Calculated properties

In experiments on SeO2 (tetragonal, P42/mbc), the formation enthalpy is -225.4 kJ/mol (298.15 K). r²SCAN+rVV10 predicts that SeO$_{2}$ (selenious anhydride) in Pm, #6 has a ΔH$_{f}$ of -0.70 eV per atom.

In the lab, KH2PO4 (I-42d) shows a density of 2.338 g/cm³ (298 K). DFT-r2SCAN predicts that KH$_{2}$PO$_{4}$ (monobasic potassium phosphate) in Fdd2, #43 has a ρ$_{calc}$ of 2.33 g cm⁻³, a decomposition energy ΔE$_{d}$ (compound minus competing phases) of -23 meV atom⁻¹ and a cohesive energy per atom of 4.50 eV per atom.

r²SCAN+rVV10 gives Al$_{2}$MgS$_{2}$Te$_{2}$ in R$\bar{3}$m, #166 a ΔH$_{f}$ of -1.04 eV per atom.

r²SCAN+rVV10 gives the (101) surface of Cs2CaSnI6 in P21/c a surface formation energy of 0.27 J m-2.

r²SCAN+rVV10 gives AsIn$_{3}$Se$_{3}$ in Pmm2, #25 a magnetic moment per atom of 0.00 μB/atom.

r²SCANh predicts that CuGaS$_{12}$Zn$_{10}$ in P31m, #157 has a calculated E$_{g}$ of 1.64 eV.

DFT-r2SCAN predicts that the (11-2) surface of Sr11P6O2 in C2 (remark: may be polar) has a surface formation energy of 0.51 J m-2.

B3LYP predicts that Ba16AcSn15O47F in P1 has a calculated E$_{g}$ of 2.85 eV.